{"compound": "trigonal Cd1 Ge1 N2(11-20) slab", "space_group": "No. 156", "system": "slab thickness = 9.8 Å", "method": "MACE-MPA-0 (machine-learned potential)", "surface energy [J m-2]": 0.6}